Task: estimate the r2SCAN+rVV10 result for the reaction GaCH3* → Ga* + CH3* (decomposition of an adsorbed fragment; the group's CH3 moves to a surface Ge atom that is two bonds from its site) bridging the two atoms of one dimer (Si and Si) on otherwise clean Si₀.₅Ge₀.₅(001)-2×1 with its in-plane lattice constant fixed to that of Si (strain −2.0%) (2.36 nm² surface cell) (remark: one random arrangement of the alloy; the surface rearranged as it relaxed).
Answer: zero-point correction to the activation barrier (from the start of the path) -0.04 eV

Q: What does rev-vdW-DF2 give for the band of the bend of OH bonded to three Y (the lower in wavenumber of 2 such; one mode per cell) at the reacting site before the step O-H* + SiMe3(NMe2) → O-SiMe3* + HNMe2 on hydroxylated bixbyite-phase Y₂O₃(111) with 3.1 × 10¹⁴ bridging OH per cm² (cell area 1.9 nm²) (remark: not checked against measurements)?
A: The infrared intensity (per cell, field normal to the surface) is 1.5 km/mol.

Task: estimate the HSE06 ΔSCF on r2SCAN+rVV10 geometries result for a surface Mg atom (bonded to 5 O; 1.1 Å below the adsorbate-free surface's top heavy atom) beside intact adsorbed SiH2Cl2 on hydroxylated MgO(111) surface with 13.1 bridging OH groups per nm² (coverage 1.09 × 10¹⁴ cm⁻²) (remark: its lab check passed, but had no case like this; its calibration, in a metal, may not carry over; at best metastable, as a reacted form is lower; a bond of the surface opens).
Answer: core-level Mg 2p3/2 binding energy (from the vacuum level of the adsorbate-free surface, calibrated to one measured line) 51.95 eV

Task: estimate the optB88-vdW//rev-vdW-DF2 result for the elementary step N₂H₄* → NH₂NH* + H* on F-covered Mo(321) with 10.8 preadsorbed F atoms per nm² (surface cell area 1.11 nm²) (remark: not checked against measurements; the layer rearranges into a higher form than its reference, and a lower one may exist).
Answer: reaction energy (each species adsorbed separately) -0.25 eV

Q: What does harmonic transition-state theory on r2SCAN+rVV10//rev-vdW-DF2 give for the reaction Sc(cyclo[C(CH2)CHCHCHCH])(MeCp)2* → Sc(MeCp)2* + cyclo[C(CH2)CHCHCHCH]* on Sc/Si-terminated ScSi(010) (axes c < a < b) (remark: the same calculation in rev-vdW-DF2 missed its lab check on barriers)?
A: The log10 of the backward rate constant in s⁻¹ (300 °C, per site at unit coverages) is 5.3.

Task: estimate the RPBE on rescaled r2SCAN geometries result for Br bound to a monovacancy in Cu (copper) (Fm-3m, No. 225) (equilibrium vacancies, 1 bar Br₂, compound formation excluded) (remark: not checked against measurements).
Answer: log10 of the solubility in Br atoms per host atom (100 °C) -34.3, log10 of the solubility in Br atoms per host atom (400 °C) -20.8 and log10 of the solubility in Br atoms per host atom (800 °C) -14.5

Task: estimate the optB88-vdW on rev-vdW-DF2 geometries result for an ordered monolayer of the alkyne C20H38 (R-C≡CH → RCC* + ½ H2, R = octadecyl) on adsorbate-free Ir(111) surface (grafting density 5.24 molecules/nm², 1 per simulation cell) (remark: not checked against measurements; noisy by about 0.05 eV).
Answer: work function of the uncoated surface 5.77 eV

Task: estimate the r²SCAN result for a Zn atom (bonded to 4 O; 3.47 Å from the defect) at an O vacancy holding two H (charge 0; as two H on metals; the missing O was bonded to 3 In and 1 Zn; nearest metals In at 2.0 Å, Zn at 2.3 Å, In at 2.5 Å, In at 2.5 Å and Zn at 2.6 Å) in amorphous In-Ga-Zn oxide (In:Ga:Zn = 2:1:3) (remark: such values missed their lab check; a learned potential made the glass).
Answer: quadrupole coupling C_Q of ⁶⁷Zn 25.6 MHz and field-gradient asymmetry η 0.86

Q: What does PW6B95-D3(BJ)//ωB97X-D3(BJ) give for the pre-reaction complex of the gas-phase ligand exchange SiH₂F₂ + AlH₃ → SiH₃F + AlH₂F (spin-zero state) (remark: not checked against measurements)?
A: The enthalpy at 298 K relative to the separated reactants is -40.7 kJ/mol.

Q: What does r²SCAN give for cleavage along the (111) plane of InP (indium phosphide) (F-43m, No. 216) (complementary In- and P-terminated surfaces, initial interplanar distance 2.56 Å at the cleavage plane)?
A: The traction (at a rigid opening of 1.4 Å) is 10.8 GPa, the traction (at a rigid opening of 1.9 Å) is 5.68 GPa, the traction (at a rigid opening of 2.6 Å) is 2.15 GPa and the traction (at a rigid opening of 3.6 Å) is 0.38 GPa.

Task: estimate the r²SCAN result for V_Ga near the interface of SiO₂ on the polar faces of GaN (0.6 Å into the GaN from interface 1 (Ga-face (0001) GaN against SiO₂), site bonded to 3 N + 1 O) (remark: one site in one model; a nearby site is lower; a lower state of another sort isn't counted; includes a wider rearrangement of the stack; the carrier is trapped on other atoms nearby; the same calculation in HSE06 missed its lab check).
Answer: effective correlation energy U (charge 0) -2.36 eV and effective correlation energy U (charge -1) 0.51 eV

Q: What does r2SCAN+rVV10 give for a 3-atom tin cluster supported on monolayer HfS₂ in the 1T phase (most stable 3D or vertical isomer)?
A: The shortest Sn-Sn distance within the cluster is 2.68 Å, the shortest distance to a surface S atom is 2.73 Å, the net Bader charge on the cluster is 0.55 e, the net Hirshfeld spin moment on the cluster is 0.0 μB and the adhesion energy against the free cluster frozen in this shape (positive if bound) is 1.08 eV.

Q: What does CCSD(T)//ωB97X-D3(BJ) give for the gas-phase ion-pair formation e⁻ + Fe(dmbd) → Fe⁻ + dmbd⁺ + e⁻ (dmbd: 2,3-dimethylbutadiene) (remark: not checked against measurements)?
A: The thermochemical threshold energy at 0 K is 9.63 eV.

Q: What does RPBE at r2SCAN's lattice give for In_Ga-Fᵢ in GaN (gallium nitride) (charge -1, Cs symmetry, local vibrational mode: the 2nd highest of 7 found about its light atoms, mostly of atoms other than the defect's F) (remark: further local modes may be missing)?
A: The harmonic wavenumber is 813 cm-1.

Task: estimate the PBEsol + a Boltzmann size-effect model result for YCoGe₂ (Cmcm, No. 63) (single-crystalline, specularity parameter p = 0, average over crystal orientations) (remark: not checked against measurements; its bulk resistivity comes from a calculation that missed its lab check).
Answer: square-wire resistivity at 295 K (5 nm wide) 70.0 μΩ cm, square-wire resistivity at 295 K (10 nm wide) 49.4 μΩ cm, square-wire resistivity at 295 K (20 nm wide) 39.3 μΩ cm and square-wire resistivity at 295 K (50 nm wide) 33.7 μΩ cm

Task: estimate the rev-vdW-DF2 result for the reaction NiCp(NO)* → Ni(cyclo[CCHCHCHCH])(NO)* + H* on Al/Ni-terminated NiAl(110) precovered with 3.0 (Cp) per nm² (surface cell area 1.64 nm²) (remark: this method missed its lab check on clean surfaces' barriers; the clean surface's cell may differ in width).
Answer: energy of the transition state less that on the clean surface, both relative to the gas 0.82 eV

Q: What does rev-vdW-DF2 give for the reaction CH* → C* + H* on Al-terminated Al3Ti(110) precovered with 10.7 C per nm² (surface cell area 1.4 nm²) (remark: this method missed its lab check on clean surfaces' barriers; the layer has a lower arrangement that the search missed; the surface itself rearranges; counts from the reactant's rearranged layer; may include a further rebuilding of the surface)?
A: The energy of the transition state less that on the clean surface, both relative to the gas is -0.15 eV.

Task: estimate the ωB97X-D3(BJ) result for gaseous Zr(OMe)4(PH3) (name: tetramethoxo(phosphine)zirconium).
Answer: shortest Zr-O distance (center to ligand) 1.932 Å, longest Zr-O distance (center to ligand) 1.977 Å, Zr-P distance 2.937 Å, smallest O-Zr-O angle 100 degrees, largest O-Zr-O angle 116 degrees and smallest O-Zr-P angle 70 degrees

Task: estimate the r²SCAN result for the bound S–vacancy pair, with the vacancy on the W site, in WSi₂ (tungsten disilicide) (I4/mmm, No. 139) (S at a site neighboring 5 Si).
Answer: shortest S-Si distance 2.07 Å and distance of S from the nearest ideal W site (a vacated one) 0.85 Å

Task: estimate the r²SCAN result for an Ag_Ga center in beta-gallium oxide (C2/m, No. 12) (charge -2, on the Ga site with 6 O at 1.94 to 2.07 Å, atom: O with 2 Ga at 1.78 Å and 1 Ag at 2.21 Å, 2.2 Å from the defect).
Answer: Bader charge of O (ground state) -1.27 e and change in the Bader charge of O (from the perfect crystal) 0.03 e

Q: What does rev-vdW-DF2 give for the AlI₃* → AlI₂* + I* step on the (001) face of Al/Cu-terminated η2-CuAl, indexed with b < c < a (remark: this method missed its lab check)?
A: The activation barrier from the adsorbed reactant is 0.15 eV and the energy of the transition state relative to the gas-phase reactant is -2.36 eV.

Q: What does r²SCAN give for an In atom (bonded to 6 O; 2.65 Å from the defect) at interstitial H (charge -1; as H on metal; nearest metals In at 1.9 Å, In at 2.0 Å, In at 2.6 Å, In at 3.2 Å and In at 3.5 Å) in amorphous In-Zn-O with In:Zn = 1:1 (remark: such values missed their lab check, which had only other elements; a learned potential made the glass; usually not the lowest form at this charge)?
A: The quadrupole coupling C_Q of ¹¹⁵In is -91 MHz and the field-gradient asymmetry η is 0.75.

Q: What does PBEsol ΔSCF on r2SCAN+rVV10 geometries give for an F atom (bonded to Ta; F-Ta 1.88 Å) of intact adsorbed TaF5 on bare Ru(0001) slab (coverage 0.99 × 10¹⁴ cm⁻²) (remark: not checked against measurements; a charge-transfer final state, so the main line may lie higher)?
A: The core-level F 1s binding-energy shift (relative to F bonded to Ta in gaseous TaF5, a mean over 5 such atoms, after adding the adsorbate-free surface's work function) is -3.85 eV.

Task: estimate the DD-PBE0 on r2SCAN geometries result for Ti_i in amorphous HfSiO₄ (charge: 0, configurational average over supercells) (remark: not checked against measurements; a learned potential made the glass; charge or spin leaves the guest in some cells).
Answer: barrier to migrate 10 Å from its lowest site 2.27 eV